First-principles data

wurtzite AlN in P6_3mc, B_{Al}–Ca_{Al} center, charge +1, C1 symmetry, atom: the defect's B, with 3 N as neighbours | r2SCAN meta-GGA | largest principal self-force constant with all other atoms frozen 35.6 eV/Å² | intermediate principal value of the onsite force-constant tensor Φ_ii (all other atoms clamped) 25.4 eV/Å² | smallest eigenvalue of the on-site force-constant matrix with all other atoms held fixed 17.0 eV/Å²
4H-SiC in P6_3mc, Mg_{Si}–P_{Si} center, 4H polytype, charge 0, C1 symmetry, atom: the defect's P, with 4 C as neighbours | r2SCAN meta-GGA | largest principal self-force constant with all other atoms frozen 35.9 eV/Å² | intermediate principal value of the onsite force-constant tensor Φ_ii (all other atoms clamped) 29.2 eV/Å² | smallest eigenvalue of the on-site force-constant matrix with all other atoms held fixed 28.8 eV/Å²